r2SCAN gives SrRhSi (space group P4/nmm) a density of states within about 0.2 eV of the Fermi energy of 0.474 states/eV per atom, a G_VRH of 32.05 GPa, a Hill Young's modulus E_H of 76.17 GPa, an elastic constant C11 of 136.8 GPa, an elastic constant C12 of 47.34 GPa and an elastic constant C13 of 17.65 GPa. PBEsol gives Ba2PdSe (space group R-3m) (remark: doubtful) an average high-frequency dielectric constant of 9.353 and a directionally averaged long-wavelength refractive index of 3.058. PBEsol predicts that Cd4SSe2Te (space group P-4m2) (remark: without LO-TO splitting) has a maximum zone-center phonon frequency (no LO-TO splitting) of 248 1/cm. PBEsol gives LaAg2Al3 (space group P6/mmm) (cell parameters taken from LaPd2Al3) an out-of-plane (c-axis) ρλ product of 23.60 10⁻¹⁶ Ω m². r²SCAN+D4 gives SiTeS (space group Ima2) a m_e* of 0.55 m_e. MACE-MPA-0 (machine-learned potential) gives ScZrIn (space group I4mm) (remark: doubtful: it relaxed to a cell whose proportions differ from the given one's by over 8%) a heat of formation of -0.3 eV per atom. PBEsol gives K2HfCl2I4 (space group C2/m) (remark: doubtful) a m_e* of 1.02 m_e. r2SCAN predicts that WC-type tantalum(III) nitride (+1.5% (10-10) biaxial strain, out-of-plane dimension fixed) has a density of states within about 0.2 eV of the Fermi energy of 0.026 states/eV per atom, a strain-induced change in total energy of 13.29 meV atom⁻¹ and a mean in-plane normal stress in the tension-positive convention of 12.77 GPa.